We ran DFT-PBEsol on Mg2AlTaO6 in R3 and found that its orientationally averaged effective hole mass (harmonic average) is 1.717 m_0, its Voigt–Reuss–Hill shear modulus is 108.2 GPa, its E_VRH is 273.9 GPa, its elastic stiffness c11 is 353.0 GPa and its elastic stiffness c12 is 133.5 GPa.
When RuPd3Ir2Si3 in Cm is calculated with DFT-PBEsol, the heat of formation is -0.53 eV/atom.
When Ba3PbS4 in P4/mmm is calculated with BEEF-vdW, the conduction-band effective mass is 0.27 m_0.
We ran DFT (LDA) on V6IrCo in I4/mmm and found that its DOS within ~0.2 eV of E_F is 1.081 states/eV per atom and its largest on-site spin moment is 0.006 Bohr magnetons.
When ordered Ba0.5Sr0.5CuSeF in P4mm is calculated with DFT-PBEsol, the calculated minimum direct band gap is 1.389 eV.
We ran PET-OMAD-S (machine-learned potential) on Ag2CdGeS3Te in Cm and found that its mean atomic volume is 24.1 Å^3/atom.
We ran DFT (r2SCAN) on Na3SbS4 in I-43m and found that its heat of formation is -0.95 eV/atom.
When ordered Cd0.6Mg0.4Se in Imm2 is calculated with hybrid DFT (HSE06), the calculated minimum direct band gap is 2.172 eV.
We ran hybrid DFT (HSE06) on NiGeO3 in R32 (ordered, space group R32, 88% unlike pairs) (remark: not the ground state) and found that its magnetic moment per atom is 0.40 μB/atom.
We ran hybrid DFT (HSE06) on Nb2Rh2AlSb in I-42d and found that its mean atomic volume is 18.4 Å^3/atom.
We ran DD-RSH-CAM on ordered Ga0.25Al0.75P in Pmm2 ((100)-plane biaxial strain: +1.5%, cell clamped out of plane) and found that its calculated minimum direct band gap is 2.334 eV.
When BaIrSn in P4/nmm is calculated with DFT (r2SCAN), the heat of formation is -0.52 eV/atom.
We ran HSEsol on Co4AgNi in P-6m2 and found that its mean atomic volume is 12.5 Å^3/atom.
When C3H9ClSn in P21/m (at 2 GPa) is calculated with DFT (LDA), the calculated minimum direct band gap is 5.030 eV.
When BaCoGa6 in P4/mmm is calculated with MS-PBEl, the DOS within ~0.2 eV of E_F is 0.443 states/eV per atom.
When CaLaCo4Ge4 in P4/mmm is calculated with DFT-PBEsol, the bulk elastic modulus is 116 GPa.